First-principles data

## Ni₃Si(100) on CaMg₂N₂(101̄1)
r2SCAN+rVV10 results
remark: this method failed a lab check: work of separation
ideal work of separation: 1.83 J m⁻²

## ferroelectric orthorhombic ZrO₂(100) on AlN(101̄0)
r2SCAN+rVV10 results
ideal work of separation: 2.35 J m⁻²
closest atomic contact across the interface: 1.79 Å
interfacial dipole: 0.19 eV

## RhNiTe₄ bilayer
r2SCAN+rVV10 results
remark: this method failed a lab check: work of separation
W_sep: 0.734 J m⁻²

## FePt(001) on ThCl₄(001)
r2SCAN+rVV10 results
remark: this method failed a lab check: work of separation
ideal work of separation: 0.85 J m⁻²